With evGW0@r2SCAN, we obtain for Mg4SSe3 in Pmm2 a theoretical band gap of 4.6 eV.
With r2SCAN meta-GGA, we obtain for VS2 (vanadium(IV) sulfide) in Fd-3m a total magnetic moment per atom of 0.3 Bohr magnetons per atom.
With vdW-DF2, we obtain for Pt2In3 in P-3m1 a ΔHf of -0.4 eV/atom.
Calculations on CoFeNi10Pd4 in C2/m with DFT (PBEsol) yield a cell length a of 5.527 Å, a b-axis lattice constant of 14.99 Å, a length of lattice vector c of 5.102 Å, a volumetric mass density of 9.968 g/cc, a nearest-neighbor distance averaged over all atoms of 2.455 Å and a conventional unit-cell parameter β of 117.3 deg.
Calculations on C6H8O4 in P-1 with rVV10 yield a direction-averaged hole mass mh (harmonic mean) of 3.816 m₀.
With PBEsol+DMFT, we obtain for Co4PtTi5 in P4/mmm a largest long-lived d-shell local moment in the paramagnetic state of 0.360 μ_B, a largest equal-time local magnetic moment of any d shell of 1.634 μ_B and a quasiparticle mass enhancement 1/Z of 1.460.
Calculations on AgMnF3 in Pm-3m with LDA (VWN) yield a total magnetic moment per atom of 1.0 Bohr magnetons per atom.
With r2SCAN meta-GGA, we obtain for a freestanding sheet of ZrS2 (zirconium disulphide) a nearest-neighbor distance averaged over all atoms of 2.570 Å, an out-of-plane distance between the outermost atoms of 2.873 Å, a cell length a of 3.691 Å and a mean Zr-site bond distance (CN = 6) of 2.570 Å.
With HSE06 hybrid DFT, we obtain for Al4Co5NiTi2 in I4/mmm (ε_[001] = +1%, uniaxial) an average volume per atom of 12 A^3/atom.
Calculations on CdHgS8Si2Tl4 in P-42m with MVS yield a conduction-band effective mass of 0.39 m₀.
Calculations on Cr2TaMoC4 in Pmm2 (+0.75% uniaxial strain along [010]) with r2SCAN meta-GGA yield a maximum distance from Ta to its first-shell neighbors of 2.245 Å and a mean transverse strain ε_trans of -0.164 %.
Calculations on CsKZn2Bi2 in P-3m1 with r2SCAN meta-GGA yield a Hill-averaged shear modulus GH of 14.71 GPa, a Hill Young's modulus EH of 36.08 GPa, an elastic stiffness constant C11 of 59.01 GPa, an elastic stiffness constant C12 of 21.45 GPa, an elastic stiffness constant C13 of 6.38 GPa and an elastic stiffness constant C33 of 29.23 GPa.
Calculations on Mg2O6TiZr in R3 (+3% biaxial strain parallel to (11-20), zero out-of-plane strain) with r2SCAN meta-GGA yield a median photon energy hν for optical transitions of 7.429 eV, an E(ε) − E(0) of 21.61 meV/atom and a ⟨σ∥⟩ (tension positive) of 10.35 GPa.
With SCAN+rVV10, we obtain for C10H6Cl2N2S2 in P-1 (under 1 GPa pressure) a conduction-band effective mass of 0.85 m₀.
Calculations on Mg6SSeTe4 in P3m1 with r2SCAN meta-GGA yield a ΔHf of -1.2 eV/atom.
Calculations on C6Si3SnTa2 in P1 (lattice fixed to that of Ge2SnSi3C6) with DFT (PBEsol) yield a theoretical band gap of 0.0 eV.
With DFT (PBEsol), we obtain for GeLa4PTe2 in Imma (Imma chemical order, 46% hetero-pairs) an average volume per atom of 30 A^3/atom.
Calculations on VWFe4 in F-43m with DFT (PBEsol) yield a compression modulus of 265 GPa.
With PET-OMat-S (machine-learned potential), we obtain for BaSn2Te3 in P-3m1 (ε_[0001] = +2.4%, uniaxial) an average volume per atom of 37 A^3/atom.
Calculations on Ag4NiPt5 in P4/mmm with PBEsol+DMFT yield a theoretical band gap of 0.0 eV.
With HSE06 hybrid DFT, we obtain for Mg2O7Ta2 in C2/m a ΔHf of -2.9 eV/atom.
With DFT-LDA, we obtain for Co2Ni4PdPt in Pmmm an average volume per atom of 11 A^3/atom.
With HSE06 hybrid DFT, we obtain for LaPdPtGe2 in I-4m2 a min. optical phonon freq. at Γ (imag. as negative) of 35.02 cm-1.
Calculations on C5H13O3P in P2_1/c with PBEsol+D3(BJ) yield a theoretical band gap of 5.0 eV.